First-principles data

According to PBEsol, H_i^0 in trigonal Al6 N5 P1 (No. 156) (36-site supercell, all Δμ = 0 relative to the elemental phases) has a formation energy E_f of 0.73 eV.